Hg2NiPoO6 [R-3] | r²SCAN+U | nearest neighbours (Ni–O): 2.07 Å | nearest neighbours (Po–O): 2.07 Å | nearest neighbours (Hg–O): 2.21 Å
monoclinic ordered FrAgSe0.5S0.5 [No. 11] | r²SCAN+rVV10 | mean Bader basin volume (Fr): 47.2 Å³ | mean Bader basin volume (Ag): 30.7 Å³ | mean Bader basin volume (Se): 40.5 Å³ | mean Bader basin volume (S): 35.6 Å³
tetragonal KBrF4 (potassium tetrafluorobromate) [No. 140] | r²SCAN with spin–orbit coupling | valence spin splitting: 0.00 meV | valence spin splitting coefficient α: 0.00 eV Å | conduction spin splitting: 0.00 meV | conduction spin splitting coefficient α: 0.00 eV Å
tetragonal ScFe4Ge2 [No. 136] | r2SCAN | electrons per atom (filled shells, Sc 3d): 1.9 | band centre from the Fermi level (filled shells, Sc 3d): -2.05 eV | electrons per atom (filled shells, Fe 3d): 6.8 | band centre from the Fermi level (filled shells, Fe 3d): -2.71 eV | electrons per atom (filled shells, Ge 4s): 1.4 | band centre from the Fermi level (filled shells, Ge 4s): -9.59 eV
triclinic C9H7N3 [No. 2] | r²SCAN+rVV10 | mean Bader charge (C): 0.36 e | mean Bader charge (H): 0.10 e | mean Bader charge (N): -1.30 e
trigonal Ba2YSe3 [No. 164] | r²SCAN+rVV10 | mean Bader charge (Ba): 1.33 e | mean Bader charge (Y): 1.82 e | mean Bader charge (Se): -1.50 e
orthorhombic EuSn [No. 63] | r2SCAN | mean Bader charge (Eu): 1.23 e | mean Bader charge (Sn): -1.23 e
rhombohedral Sc4Co2Pt [No. 166] | r2SCAN | plasma frequency: 3.20 eV | rms Fermi velocity: 3.49 ×10⁵ m/s | resistivity times mean free path: 17.8 ×10⁻¹⁶ Ω m² | lowest plasma frequency: 3.13 eV | highest plasma frequency: 3.32 eV | resistivity times mean free path along best axis: 16.5 ×10⁻¹⁶ Ω m²